## tetragonal PdNi$_{2}$Zn$_{3}$ (P4/mmm, no. 123)
DFT (PBEsol) results
atomic volume: 12 A^3/atom

## Hf2TiGe2 (P4/mbm), neutral Hf vacancy, 30-atom cell
optB88-vdW results
DOS near E$_{F}$ (about ±0.4 eV): 0.821 states/eV per atom